## polar orthorhombic HfO2 (space group 29) with cation-site Ca at 3.12% and compensating O vacancies on 1.56% of the O sublattice, -2% biaxial strain relative to the polar phase's (001) plane, lowest-energy orientation for this phase, one Hf31CaO63 SQS cell
LDA results
remark: not checked against measurements
pseudocubic short-axis length: 4.881 Å
length of the middle pseudocubic axis: 5.082 Å
longest pseudocubic axis: 5.207 Å

## antipolar orthorhombic (Pbca) ZrO2 with Al on 6.25% of the cation sites and compensating vacancies on 1.56% of the O sites, clamped to the polar phase's (111) plane at +3% biaxial strain, in its own lowest orientation, one quasi-random Zr30Al2O63 cell
LDA results
remark: not checked against measurements
pseudocubic short-axis length: 5.054 Å
length of the middle pseudocubic axis: 5.074 Å
longest pseudocubic axis: 5.251 Å

## La-doped tetragonal (P42/nmc) Hf0.5Zr0.5O2 with La on 12.5% of cation sites and compensating vacancies on 3.12% of O sites, σ = 0, single SQS configuration, Hf14Zr14La4O62
r²SCAN+rVV10 results
remark: not checked against measurements; the tetragonal cell is distorted, and is tetragonal only on average
pseudocubic short-axis length: 5.159 Å
length of the middle pseudocubic axis: 5.169 Å
longest pseudocubic axis: 5.176 Å

## Pca2₁ HfO2, pinned to the (101) surface mesh of the polar phase at +2% biaxial strain, own lowest-energy film orientation
r2SCAN results
remark: not checked against measurements
pseudocubic short-axis length: 5.066 Å
length of the middle pseudocubic axis: 5.130 Å
longest pseudocubic axis: 5.260 Å

## aluminum–gadolinium co-doped tetragonal ZrO2 (P42/nmc), on 3.12% and 3.12% of cation sites respectively, with 1.56% of O sites vacant as compensation, σ = 0, single SQS configuration, Zr30AlGdO63
r2SCAN results
remark: not checked against measurements
pseudocubic short-axis length: 5.098 Å
length of the middle pseudocubic axis: 5.098 Å
longest pseudocubic axis: 5.221 Å

## monoclinic P21/c ZrO2, pinned to the (101) surface mesh of the polar phase at +3% biaxial strain, own lowest-energy film orientation
PBEsol results
remark: not checked against measurements
pseudocubic short-axis length: 5.017 Å
length of the middle pseudocubic axis: 5.140 Å
longest pseudocubic axis: 5.202 Å

## Lu-doped tetragonal (P42/nmc) ZrO2 with Lu on 6.25% of cation sites and compensating vacancies on 1.56% of O sites, 0% biaxial strain relative to the polar phase's (001) plane, lowest-energy orientation for this phase, one Zr30Lu2O63 SQS cell
PBEsol results
remark: not checked against measurements
pseudocubic short-axis length: 5.061 Å
length of the middle pseudocubic axis: 5.073 Å
longest pseudocubic axis: 5.261 Å

## P42/nmc tetragonal ZrO2:(Ga,F), Ga on 12.5% of cation sites, F on 6.25% of anion sites, σ = 0, single SQS configuration, Zr28Ga4O60F4
PBEsol results
remark: not checked against measurements
pseudocubic short-axis length: 5.054 Å
length of the middle pseudocubic axis: 5.059 Å
longest pseudocubic axis: 5.229 Å